Simulation summary

* FeTi3N [Cmcm]: PET-OMat-S (machine-learned potential) lowest optical phonon at the zone centre (negative if imaginary) 128.7 cm⁻¹
* ordered TaW0.5Mo0.5P2 [P-6m2]: PBEsol lowest optical phonon at the zone centre (negative if imaginary) 102.8 cm⁻¹
* In3AgAu2Ca3 [P-62m]: PBEsol lowest optical phonon at the zone centre (negative if imaginary) 66.00 cm⁻¹
* ScTiP [P4/nmm]: PET-OMAD-S (machine-learned potential) lowest optical phonon at the zone centre (negative if imaginary) 190.0 cm⁻¹
* CoFe2Mn [Pmm2]: PET-OMat-S (machine-learned potential) lowest optical phonon at the zone centre (negative if imaginary) 104.1 cm⁻¹
* AuPdCa2 [P2_1/m]: PBEsol lowest optical phonon at the zone centre (negative if imaginary) 50.07 cm⁻¹
* Pt5Ni7 [C2/m]: MEAM (force field) lowest optical phonon at the zone centre (negative if imaginary) 89.65 cm⁻¹
* Ni3Pt4Ta2 [C2/m]: PET-OMat-S (machine-learned potential) lowest optical phonon at the zone centre (negative if imaginary) 70.77 cm⁻¹
* CaNiAsN [P4/nmm]: PBEsol lowest optical phonon at the zone centre (negative if imaginary) 129.8 cm⁻¹
* Ti2Hf3C2N3 [Imm2]: PET-OMat-S (machine-learned potential) lowest optical phonon at the zone centre (negative if imaginary) 95.69 cm⁻¹
* CrRaS2 [P4/nmm]: PBEsol lowest optical phonon at the zone centre (negative if imaginary) 42.39 cm⁻¹
* RbCsHCl [R3m]: SevenNet-l3i5 (machine-learned potential) lowest optical phonon at the zone centre (negative if imaginary) 46.18 cm⁻¹
* ZnCaP [C2/m]: PBEsol lowest optical phonon at the zone centre (negative if imaginary) 124.5 cm⁻¹
* RhNi3 [Pmmn]: PET-OMat-S (machine-learned potential) lowest optical phonon at the zone centre (negative if imaginary) 128.1 cm⁻¹
* ordered Hf0.5Zr0.5TiAs [I4mm]: PBEsol lowest optical phonon at the zone centre (negative if imaginary) 105.9 cm⁻¹
* CsNaPo [P4/nmm]: LDA lowest optical phonon at the zone centre (negative if imaginary) 39.79 cm⁻¹